r²SCAN molecular dynamics predicts that a lattice In atom given an initial recoil energy in ordered In0.5Ga0.5As (single 10.9 eV PKA trajectory in CuAu-ordered zinc blende, 144-atom cell, T = 0 K, struck atom bonded to 4 As, kick [1 0.68 -0.52] at 62° from the nearest bond, line passing 1.3 Å from the As atom 4.7 Å ahead) has a kinetic energy of the struck atom (at 7.84 fs) of 10.52 eV, a kinetic energy of the struck atom (at 10.51 fs) of 10.30 eV, a kinetic energy of the struck atom (at 15.95 fs) of 9.77 eV, a kinetic energy of the struck atom (at 24.42 fs) of 8.88 eV, a kinetic energy of the struck atom (at 33.28 fs) of 8.13 eV and a kinetic energy of the struck atom (at 49.07 fs) of 6.65 eV. r²SCAN molecular dynamics gives a lattice F atom given an initial recoil energy in aluminum trifluoride (α-AlF3, CN = 2 (Al), 176 atoms, 0 K, knock-on ~3° from [0001], 54° from the closest bond, miss distance 0.8 Å to the F atom 4.1 Å in front, one MD run with 15.7 eV PKA energy) a kinetic energy of the struck atom (at 2.67 fs) of 15.03 eV, a kinetic energy of the struck atom (at 4.46 fs) of 13.93 eV, a kinetic energy of the struck atom (at 6.27 fs) of 12.50 eV, a kinetic energy of the struck atom (at 9.11 fs) of 10.18 eV, a kinetic energy of the struck atom (at 13.31 fs) of 7.28 eV and a kinetic energy of the struck atom (at 21.01 fs) of 4.12 eV.